| Formula | Symmetry | System | Theory | Average DOS within approximately ±0.2 eV of the Fermi level [states/eV per atom] |
|---|---|---|---|---|
| NiAlGe | No. 216 | (110) surface plane, 5.9 Å thick film | SG4 | 0.418 |